Simulation summary

Calculations on Y at the Σ11 (332)[11̄0] STGB in bcc Mo (one impurity atom per 0.93 nm²) with DFT-r2SCAN (remark: this method missed its lab check) yield a segregation energy from a substitutional site in bulk Mo (negative if bound) (most stable site) of -1.52 eV.